First-principles data

Task: estimate the PBEsol result for BiO₁₂Y₆ (space group R-3) (-1.6% uniaxial deformation along [0001]).
Answer: density of states within about 0.4 eV of the Fermi level 0.573 states/eV per atom, energy relative to the unstrained cell 2.284 meV/atom and uniaxial stress, positive in tension -3.356 GPa

Q: What does HSE06 give for antifluorite Na₂Se?
A: The computed band gap is 3.0 eV.